DFT results

## tetragonal LaY$_2$InO (P4/mmm), neutral oxygen vacancy defect (VO), 30 atoms per supercell, pure elements as reference
DFT-PBEsol results
formation energy: 6.7 eV

## Ru6Pt (C2/m), neutral Pt vacancy, 35-atom cell, Ru-rich
PET-MAD-S 1.6 (machine-learned potential) results
formation energy: 2.6 eV

## monoclinic Ga$_2$Te$_3$ (gallium(III) telluride) (Cm), neutral tellurium vacancy defect (VTe) (2-fold site), 35-atom supercell, Te-rich conditions
MACE-MPA-0 (machine-learned potential) results
formation energy: 1.2 eV

## KAuSe2 (P4/mbm), neutral Se vacancy, 32-atom cell, from the pure elements
DFT-r2SCAN results
formation energy: 1.7 eV

## tetragonal Ti$_3$MoNi$_2$ (P4/mmm), neutral titanium vacancy defect (VTi) (next to 8 Ni and 6 Ti), 24 atoms per supercell, pure elements as reference
DFT-r2SCAN results
formation energy: 2.4 eV

## Ti3Nb2Ge3 (P63/mcm), neutral Nb-on-Ti antisite, 32-atom cell, from the pure elements
PET-MAD-S 1.6 (machine-learned potential) results
formation energy: 0.4 eV

## rhombohedral Ni$_2$Se$_3$ (R$\bar{3}$c), neutral selenium self-interstitial (Se$_{i}$), 30-atom supercell, Ni-rich conditions
DFT-PBEsol results
formation energy: 2.6 eV

## cubic Ti$_3$NbN (Pm$\bar{3}$m), neutral nitrogen vacancy defect (VN), 35 atoms per supercell, pure elements as reference
optB88-vdW results
remark: doubtful: it includes the strain energy of another functional's geometry
formation energy: 4.6 eV

## TiNbFe4 (F-43m), neutral Fe-on-Nb antisite, 24-atom cell, from the pure elements
SevenNet-0 (machine-learned potential) results
formation energy: 0.6 eV

## triclinic MgC$_5$P$_2$H$_{16}$O$_9$Cl$_2$ (P$\bar{1}$), neutral carbon vacancy defect (VC) (site 3 of 5), 70 atoms per supercell, pure elements as reference
r2SCAN+D3(BJ) results
formation energy: 0.9 eV

## monoclinic Hf$_4$SnSe$_9$Te (Cm), neutral selenium vacancy defect (VSe) (site 9 of 9), 30 atoms per supercell, pure elements as reference
vdW-DF-cx results
remark: doubtful: it includes the strain energy of another functional's geometry
formation energy: 3.0 eV

## Ge8S3Se4Te (Pm), neutral Se vacancy (site 4 of 4), 32-atom cell, from the pure elements
vdW-DF3-opt2 results
remark: doubtful: it includes the strain energy of another functional's geometry
formation energy: 2.2 eV

## orthorhombic V$_3$O$_7$ (trivanadium heptoxide) (Pmmn), neutral lithium interstitial (Li$_{i}$), 40-atom supercell, V-rich conditions
rVV10 results
formation energy: -2.8 eV

## hexagonal RbSnBi (P6$_3$mc), neutral oxygen interstitial (O$_{i}$), 24 atoms per supercell, pure elements as reference
DFT-HSE06 results
remark: doubtful: it includes the strain energy of another functional's geometry
formation energy: -2.3 eV

## trigonal TiSi$_2$C$_3$ (P3m1), neutral hydrogen interstitial (H$_{i}$), 54 atoms per supercell, pure elements as reference
DFT-PBEsol results
formation energy: 0.5 eV

## monoclinic Ca$_2$SnGeSe$_4$ (P2/m), neutral tin vacancy defect (VSn), 32 atoms per supercell, pure elements as reference
PET-MAD-S 1.6 (machine-learned potential) results
formation energy: 1.1 eV

## orthorhombic ordered PbSe$_{0.375}$Te$_{0.625}$ (Pmm2), neutral lead vacancy defect (VPb) (site 2 of 6), 32 atoms per supercell, pure elements as reference
PET-MAD-S 1.6 (machine-learned potential) results
formation energy: 1.1 eV

## rhombohedral ordered InP$_{0.375}$As$_{0.625}$ (R3m), neutral indium vacancy defect (VIn) (site 5 of 8), 48 atoms per supercell, pure elements as reference
SevenNet-l3i5 (machine-learned potential) results
formation energy: 2.4 eV

## monoclinic Ga$_3$AlN$_3$As (Cm), neutral fluorine interstitial (F$_{i}$), 32 atoms per supercell, pure elements as reference
DFT-PBEsol results
formation energy: -2.3 eV

## BaNi2Cu3 (Cmcm), neutral O interstitial, 24-atom cell, from the pure elements
DFT-PBEsol results
formation energy: -2.6 eV

## V4W3 (I4/mmm), neutral W vacancy (14-fold site), 35-atom cell, V-rich
DFT-r2SCAN results
formation energy: 3.7 eV

## Pt7PdGe3Si5 (Pm), neutral Ge vacancy (next to 2 Ge, 2 Pd and 4 Pt), 32-atom cell, from the pure elements
PET-OMAD-S (machine-learned potential) results
formation energy: 1.1 eV

## tetragonal ZrAuGe$_2$ (P4/mmm), neutral germanium-on-gold antisite defect (GeAu), 32 atoms per supercell, pure elements as reference
r2SCAN+SOC results
remark: doubtful: it includes the strain energy of another functional's geometry
formation energy: 0.8 eV

## Hf3ZrNb2N6 (P-6m2), neutral Nb-on-Hf antisite (site 2 of 2), 48-atom cell, from the pure elements
DFT-PBEsol results
formation energy: 1.2 eV